- SrNbO3 (R-3m, no. 166): vdW-DF-C09 DOS near EF (about ±0.4 eV) 0.238 states/eV per atom
- BaNi3Zn2 (P6/mmm, no. 191), neutral neon interstitial, 36-atom cell: DFT-LDA DOS near EF (about ±0.4 eV) 0.481 states/eV per atom
- ScRuAl5 (P4/mmm): LAK DOS near EF (about ±0.4 eV) 0.348 states/eV per atom
- NbMoN2 (P-31m, no. 162): v2-sregTM DOS near EF (about ±0.4 eV) 0.435 states/eV per atom